{"compound": "antifluorite Li2O", "system": "(111) surface plane, 10.5 Å film", "method": "MS2", "remark": "doubtful: it includes the strain energy of another functional's geometry", "surface energy per unit area [J/m²]": 0.6}
{"compound": "NiZnSn2", "space_group": "P-3m1", "system": "(11-20) surface plane, 8.3 Å film", "method": "DFT-PBEsol", "electronic density of states near the Fermi level (within about 0.2 eV) [states/eV per atom]": 0.490}